- WC [P-6m2], dissolved Zn, chemical potentials bounded by the elemental phases or spontaneous vacancy formation, competing compounds not considered: optB86b-vdW on r²SCAN geometries (remark: the same calculation in r2SCAN missed its lab check) W-rich equilibrium activation enthalpy of diffusion via V_W, with its most stable site as the zero of energy 9.16 eV, W-rich equilibrium activation enthalpy of diffusion via V_C, with its most stable site as the zero of energy 5.96 eV, C-rich equilibrium activation enthalpy of diffusion via V_W, with its most stable site as the zero of energy 8.67 eV, C-rich equilibrium activation enthalpy of diffusion via V_C, with its most stable site as the zero of energy 7.43 eV
- the reaction SiHCl3* → SiHCl2* + Cl* on Co/Si-terminated CoSi(100) precovered with 1.3 iPr-amd per nm², 1.56 nm² cell, iPr-amd: N,N'-diisopropylacetamidinate: r²SCAN+rVV10//rev-vdW-DF2 (remark: not checked against measurements; the slab's lower magnetic state isn't used) reaction energy with each species adsorbed separately -1.94 eV
- amorphous GaF3, reaction Ga* + F* + Zn(C2H5)2(g) → Ga(C2H5)* + ZnF(C2H5)(g) at a top Ga atom (originally bonded to 5 F), surface area of 1.39 nm² per cell: rev-vdW-DF2//r²SCAN+rVV10 (remark: not checked against measurements; one site of one small amorphous model) reaction energy of the ligand's uptake -1.08 eV
- Al6Re [Cmcm], off-center Cl on Al's site, 8e sublattice of Al: DFT-r2SCAN (remark: not checked against measurements; a lower pair with a displaced host atom isn't counted) formation energy relative to the most stable Cl site in the extreme Al-rich limit, where a native defect has zero formation energy 1.61 eV, formation energy relative to the most stable Cl site in the extreme Re-rich limit, where a native defect has zero formation energy 0.50 eV, ΔE_f relative to the most stable Cl site (midpoint chemical potentials) 0.72 eV
- gas-phase ion-pair formation e⁻ + SnMe(NMe2)3 → SnMe(NMe2)2⁻ + NMe2⁺ (rearranged) + e⁻: B2GP-PLYP-D3(BJ)//ωB97X-D3(BJ) (remark: not checked against measurements) 0 K thermochemical threshold energy 6.34 eV
- amorphous In-Ga-Zn oxide (In:Ga:Zn = 1:4:1), O atom (bonded to 2 Ga and 1 Zn; 3.31 Å from the defect) at interstitial H (charge -1; as a hydroxyl; nearest metals Ga at 2.5 Å, Zn at 2.7 Å, In at 2.7 Å, Ga at 3.0 Å and In at 3.0 Å): HSE06 on r²SCAN geometries (remark: such values missed their lab check; a learned potential made the glass; it may ionize in a larger cell; metals trap two of the electrons, and in HSE06 such forms are almost never as stable as charge +1; includes a lasting rearrangement of the glass) C_Q(¹⁷O) 4.10 MHz
- NbAl3 [I4/mmm], P trapped at a vacancy of Nb, P neighboring 8 Al, incl. Nb vacancy formation, μ_P from P2(g), μ_Nb from pure Nb: RPBE on rescaled r²SCAN geometries (remark: not checked against measurements) E_sol (no ZPE) 1.99 eV, ΔE_sol (with r2SCAN ZPE correction) 2.02 eV
- CCHCHCHCHC surface species on C54-TiSi2(131) with Si and Ti in the outermost layer (axis lengths a < b < c): rev-vdW-DF2 shortest C–Si bond length between adsorbate and surface 1.81 Å, shortest C–Ti bond length between adsorbate and surface 2.04 Å, longest C-C bond length in the adsorbate 1.44 Å
- unmodified anatase TiO2(101), reaction Ti(tfac)* + Htfac(g) → Ti(tfac)2* + H* (on O) (tfac = trifluoroacetylacetonate) at a top Ti atom (originally bonded to 5 O), surface area of 1.55 nm² per cell: r²SCAN+rVV10 (remark: not checked against measurements; a state may be metastable; the last uptake includes an O atom's return to its site) reaction energy of the ligand's uptake -1.05 eV
- bare Mo(110), N atom (bonded to C and Ta, and to Mo of the surface) of intact adsorbed Ta(NtBu)(NEt2)3, coverage 0.65 per nm²: RPBE ΔSCF on r²SCAN+rVV10 geometries (remark: its lab check passed, but had no case like this) E_B(N 1s) (E_F = 0, calibrated to one experimental line) 396.95 eV
- bare (110)-oriented tungsten surface, C atom (bonded to H and 2 C; one of 2 alike) of intact adsorbed MgCp2, areal coverage of 0.88 per square nanometer: r²SCAN on r²SCAN+rVV10 geometries (remark: partly dissociated, with a bond stretched by over 18%) initial-state Bader charge of C (no core hole) -0.04 e, Bader charge of C with the core hole (hole charge included) -1.22 e, change in adsorbate Bader electron population from the ground state to the core-hole state (overestimates electron transfer) 0.79
- Ti2AlC [P6_3/mmc], vacancy-assisted vanadium migration, initial configuration V on Al site plus V(Al), ground-state pair has V shifted to the Ti site: DFT-r2SCAN (remark: this method missed its lab check; an upper bound) diffusion activation energy at constant vacancy concentration 0.85 eV
- WF6(ads) on freestanding ML-MoSe2, intact molecule, surface coverage 0.66 nm^-2: rev-vdW-DF2//r²SCAN+rVV10 (remark: not checked against measurements) adsorption energy E_ads (negative = exothermic) -0.23 eV
- the gas-phase reaction Ru(cyclo[CHCHCHCHN])(EtCp) + Si(OH)3(Si(OH)3) → Ru(Si(OH)3)(EtCp) + Si(OH)3(cyclo[NCHCHCHCH]), second reactant: a molecular model of an oxygen vacancy, which is an Si-Si bond; surface modeled: silica: ωB97M-V//ωB97X-D3(BJ) (remark: not checked against measurements; the new group bends back onto the metal, which a surface may not allow) ΔH of reaction at 298 K 134.9 kJ/mol, ΔG of reaction at 100 °C and 1 bar 129.7 kJ/mol, ΔG of reaction at 200 °C and 1 bar 128.3 kJ/mol, ΔG of reaction at 300 °C and 1 bar 126.9 kJ/mol, ΔG of reaction at 400 °C and 1 bar 125.5 kJ/mol
- F-terminated Si(100)-(2×1) (one F per dimer atom), one impact of a neutral 25 eV F atom, incident along the surface normal, aim point 0.1 Å from the topmost Si, trajectory 0.59 Å from F (1.5 Å above the top) and 0.10 Å from a top Si, T = 0 K, depth measured down from the topmost host atom (negative above): r²SCAN molecular dynamics (remark: one trajectory, not a mean) projectile–nearest-atom separation at 0.6 fs 2.83 Å, projectile–nearest-atom separation at 4.5 fs 2.22 Å, projectile–nearest-atom separation at 8.5 fs 1.63 Å, projectile–nearest-atom separation at 12.8 fs 1.18 Å, projectile–nearest-atom separation at 16.9 fs 1.26 Å, projectile–nearest-atom separation at 18.7 fs 1.48 Å
- monolayer ZrOF2 in the NbOI2 structure, initialized with a polar distortion and relaxed: DFT (LDA) (remark: the same calculation in r2SCAN+rVV10 missed its lab check; it has no polar well) polar displacement of the metals along the metal-oxygen chain axis 0.000 Å